Computed values

Compound; Space group; Case; Method; Remark; Defect–dislocation binding energy at midgap E_F, q = +1 at the core and q = -1 in the bulk, positive for attraction [eV]
SiC (carborundum); F-43m; Sc_Si at the Si core of the 90° Shockley partial dislocation, Burgers vector 1/6⟨112⟩, line along ⟨110⟩, glide plane (111), core structure: glide set, with the double-period reconstruction, one defect per 12.3 Å of line; dielectric-dependent r2SCAN hybrid on r2SCAN geometries; the same calculation in r2SCAN missed its lab check in Si; 2.41